First-principles data

Q: What does LAK on r2SCAN geometries give for a Zn atom (neighbours O at 1.98, 1.98, 2.02 and 2.05 Å; nearest metal Ga at 2.98 Å; 2.67 Å from the defect) at an O vacancy (charge +2; the missing O was bonded to 1 In, 1 Ga and 1 Zn; nearest metals Ga at 2.3 Å, In at 2.5 Å, Zn at 2.7 Å, Ga at 2.7 Å and Ga at 3.2 Å) in amorphous InGaZnO4 (remark: such values missed their lab check; a learned potential made the glass)?
A: The quadrupole coupling C_Q of ⁶⁷Zn is 49.6 MHz and the field-gradient asymmetry η is 0.15.